DFT results

compound & space group & theory & result \\
\hline
Y$_{3}$IrAl$_{3}$GeSi & P$\bar{6}$, #174 & DFT (r2SCAN) & 4d orbital population per Y atom (occupied states) 2.2; occupied Y 4d band center relative to the Fermi level -2.85 eV; 5d orbital population per Ir atom (occupied states) 8.1; occupied Ir 5d band center relative to the Fermi level -3.26 eV; 3p orbital population per Al atom (occupied states) 2.2; occupied Al 3p band center relative to the Fermi level -3.77 eV \\
RbSn2MoF8 & P-1 & r2SCAN+U & 4d orbital population per Mo atom (occupied states) 3.8; DOS-weighted average of E − E$_{VBM}$ over occupied Mo 4d states -2.57 eV; 2p orbital population per F atom (occupied states) 5.6; DOS-weighted average of E − E$_{VBM}$ over occupied F 2p states -4.38 eV \\
SrCaRh$_{2}$Ge$_{2}$ (strontium calcium rhodium germanide) & P4mm, #99 & DFT (r2SCAN) & 4d orbital population per Rh atom (occupied states) 8.5; occupied Rh 4d band center relative to the Fermi level -2.96 eV; 4s orbital population per Ge atom (occupied states) 1.5; occupied Ge 4s band center relative to the Fermi level -9.08 eV; 4p orbital population per Ge atom (occupied states) 3.3; occupied Ge 4p band center relative to the Fermi level -3.13 eV \\
RbMoF$_{6}$ (rubidium molybdenum fluoride) & Immm, #71 & r2SCAN+U & 4p orbital population per Rb atom (occupied states) 6.0; DOS-weighted average of E − E$_{VBM}$ over occupied Rb 4p states -8.89 eV; 4d orbital population per Mo atom (occupied states) 3.1; DOS-weighted average of E − E$_{VBM}$ over occupied Mo 4d states -5.45 eV; 2p orbital population per F atom (occupied states) 5.5; DOS-weighted average of E − E$_{VBM}$ over occupied F 2p states -4.26 eV \\